Computed values

- LuScAl2O6 [R3]: HSE06 (remark: doubtful: it includes the strain energy of another functional's geometry) energy of mixing from LuSc3O6 and LuAl3O6 in the R3 structure -18.37 meV/atom